At the HSE06 level, near-interface oxygen vacancy in a-Al2O3/a-SiO2 (z = 3.7 Å into a-Al2O3 (z = 0 at interface 1), bonding neighbors: 3 Al) (remark: one site in one model; a metastable level; this method missed its lab check; includes rebonding) shows a vertical trap level E_T − E_V(a-Al2O3) for charge +1 → 0 of 5.47 eV, a Franck-Condon relaxation energy in charge state 0 after the vertical transition from +1 of 2.90 eV, a vertical trap level E_T − E_V(a-Al2O3) for charge 0 → +1 of 0.68 eV, a Franck-Condon relaxation energy in charge state +1 after the vertical transition from 0 of 1.89 eV and a ΔQ between the relaxed geometries of charge states +1 and 0 of 16.4 amu^½ Å.